Formula & Space group & System & Method & Remark & Result \\
\hline
ScAl7N8 & Cm & interstitial Cl, an ordered alloy & G0W0@r²SCAN + r²SCAN relaxation energies & a lower state may be missing; not converged with the cell's size; the host's gap may be too narrow; not checked against measurements & (1-/1+) CTL above the VBM 3.40 eV \\
gas-phase reaction Hf(CH3O)(MeCp)2(CH3) + Si(O)(OSiH3)2 → Hf(OSi(OCH3)(OSiH3)2)(MeCp)2(CH3) & - & second reactant: a molecular model of a silanone, which is an Si=O; surface modeled: silica & ωB97M-V//ωB97X-D3(BJ) & not checked against measurements & enthalpy change from reactants to products at 298 K -349.8 kJ mol⁻¹; ΔG of reaction at 100 °C and 1 bar -272.6 kJ mol⁻¹; ΔG of reaction at 200 °C and 1 bar -251.2 kJ mol⁻¹; ΔG of reaction at 300 °C and 1 bar -229.8 kJ mol⁻¹; ΔG of reaction at 400 °C and 1 bar -208.6 kJ mol⁻¹ \\
RuF4 on Al/Ru-terminated RuAl(110) & - & - & rev-vdW-DF2 & this method missed its lab check; some starts fell apart, so it may be short-lived & binding energy to the surface (negative if bound) -5.24 eV; formation energy relative to Ru(s), HF(g) and H$_{2}$(g) -1.17 eV \\
α-PdCl$_{2}$(110) slab & - & reaction Pd* + 2 Cl* + HI(g) → Pd vacancy + PdClI(g) + HCl(g) at a top Pd atom (originally bonded to 4 Cl), 1.55 nm² surface cell & r²SCAN+rVV10 & this method missed its lab check on which materials etch; another spin state is close in energy & overall reaction energy, normalized per atom removed 4.65 eV \\
gas-phase abstraction Ti(N(CH3)2)2Cl2 + O → Ti(CH3NCH2)(N(CH3)2)Cl2 + OH & - & - & ωB97X-D3(BJ) & - & C–H bond distance (reacting bond, first reactant) 1.11 Å; Mayer bond order of the first reactant's reacting carbon–hydrogen bond 0.95; Hirshfeld stockholder charge of the first reactant's titanium atom 0.45 e; Hirshfeld atomic charge of the carbon at the reaction centre in the first reactant -0.05 e \\
ZB InP & - & (Sn$_{\mathrm{In}}$ + O$_{\mathrm{P}}$) complex, charge 0, C3v symmetry, atom: the defect's O, with 3 In as neighbours & DFT-r2SCAN & - & single-atom spring constant k$_{max}$ along the stiffest direction with all other atoms clamped 9.64 eV/Å²; on-site force constant along the intermediate principal axis (all other atoms fixed) 9.63 eV/Å²; on-site force constant along the softest direction (all other atoms fixed) 2.12 eV/Å² \\
amorphous mixed oxide of indium, gallium and zinc in the atomic proportions 2:1:3 & - & O atom (neighbours Ga at 1.87 Å (which has 4 O), Zn at 1.96 Å (4 O), In at 2.12 Å (5 O), Zn at 2.20 Å (5 O); 2.83 Å from the defect) at an O vacancy holding one H (charge +1; as H on metal; the missing O was bonded to 2 In and 1 Ga; nearest metals In at 2.1 Å, In at 2.3 Å, Ga at 2.7 Å, Zn at 3.0 Å and Ga at 3.2 Å) & r²SCAN ΔSCF & not checked against measurements; a learned potential made the glass; includes a lasting rearrangement of the glass; without the cell's charged background, about 0.2 eV higher per unit of positive charge & O 1s XPS binding energy shift vs. the mean over O atoms in the defect-free film 0.15 eV \\
unsupported ML h-BN & - & one impact of a neutral 35 eV Ar atom, incident along the normal, on a line that passes 0.71 Å from B at the top and 0.73 Å from N at the top, slab at 0 K, at the moment of the greatest force on the projectile & r²SCAN molecular dynamics & one trajectory, not a mean & F$_{projectile}$ 36.7 eV/Å; separation between the projectile and its nearest B neighbour 1.39 Å; projectile depth d below the host's uppermost atom (d < 0 above it) -0.99 Å; projectile kinetic energy E$_{k}$ 9.28 eV \\
GaN(0001), with NH2 on three in four of the top Ga atoms and NH3 on the rest & - & recoil ejection of NH3 from the surface, kick along the outward normal to the group NH3 as a whole, which has 1 N-Ga bond to the surface and whose N lies 0.55 Å below the highest atom, 1.05 nm² cell at 0 K, one trajectory after a recoil of 2.521 eV & r²SCAN molecular dynamics & may be off, as the trajectory didn't conserve energy well & Δz of NH$_{3}$ at 134.8 fs 3.50 Å \\
vacant As site close to the coherent, pseudomorphic In$_{0.5}$Al$_{0.5}$As/In$_{0.5}$Ga$_{0.5}$As(001) interface & - & 6.6 Å deep in In$_{0.5}$Ga$_{0.5}$As from interface 1, site coordinated by 2 Ga and 2 In & DFT-HSE06 & one site in one model & total spin magnetic moment (q = 0) 1 μ_B; d(In–In), shortest across the vacancy in the 0 charge state 3.01 Å; largest Hirshfeld atomic magnetic moment, on Ga, in charge state 0 0.33 μ_B \\
the second intermediate in the aqueous cleavage of the Si-N bond of Si(NH2)2(OH)-NH2 (a cluster model of silicon nitride) by HF with HCl & - & 3 further explicit waters, etchant at 1 mol/L, its parts already together, associative path; at this point: adduct & B3LYP-D4/C-PCM & - & length of the Si–N bond to the leaving group 1.956 Å \\
tin-doped Hf$_{0.5}$Zr$_{0.5}$O$_{2}$, monoclinic P21/c polymorph, 6.25% cation-site doping & - & epitaxial constraint: polar phase (111), biaxial strain 0%, orientation of lowest energy for this phase, 1 SQS, Hf$_{15}$Zr$_{15}$Sn$_{2}$O$_{64}$ & r²SCAN+rVV10 & not checked against measurements; the monoclinic phase is strongly distorted & energy relative to the polar orthorhombic Pca2_1 film 32.7 meV per formula unit \\